Ba₂MgIn₆ in P3̄m1 by r2SCAN → permittivity at 633 nm (ε1) -6.6, permittivity at 633 nm (ε2) 21
Ca₂RhAg in P4/mmm by r2SCAN → permittivity at 633 nm (ε1) -8.6, permittivity at 633 nm (ε2) 10
AuSbS in P213 by r2SCAN → permittivity at 633 nm (ε1) -0.75, permittivity at 633 nm (ε2) 11
AsSe5 in Cm by r²SCAN+rVV10 → permittivity at 633 nm (ε1) 12, permittivity at 633 nm (ε2) 14
La₂Cu₄Zn₅ in Fmmm by r2SCAN → permittivity at 633 nm (ε1) -5.6, permittivity at 633 nm (ε2) 19
La₄NiIn in C2/c by r2SCAN → permittivity at 633 nm (ε1) -7.7, permittivity at 633 nm (ε2) 20
SrRh₁₂B₆ in R3̄m by r2SCAN → permittivity at 633 nm (ε1) -5.2, permittivity at 633 nm (ε2) 22
La2Mg6Sn3 in P-62m by r2SCAN → permittivity at 633 nm (ε1) -6.4, permittivity at 633 nm (ε2) 31
ErIrGe₂ in Immm by r2SCAN → permittivity at 633 nm (ε1) 7.6, permittivity at 633 nm (ε2) 13
Fe7Co in Pmmm by r2SCAN → permittivity at 633 nm (ε1) -1.4, permittivity at 633 nm (ε2) 19
Ta₂MoZn in P4/mmm by r2SCAN → permittivity at 633 nm (ε1) 3.9, permittivity at 633 nm (ε2) 30
TmAgSn in P6̄2m by r2SCAN → permittivity at 633 nm (ε1) 10, permittivity at 633 nm (ε2) 19
Pd₁₂Sn₃Te in P4/mmm by r2SCAN → permittivity at 633 nm (ε1) -5.6, permittivity at 633 nm (ε2) 34
Sc₆Ge₂AsSe₃ in C2/m by r2SCAN → permittivity at 633 nm (ε1) 5.3, permittivity at 633 nm (ε2) 14
La3Ag4Ga4 in Immm by r2SCAN → permittivity at 633 nm (ε1) -2.0, permittivity at 633 nm (ε2) 13
Sr₂Ir₃As₄ in Fmmm by r2SCAN → permittivity at 633 nm (ε1) 16, permittivity at 633 nm (ε2) 12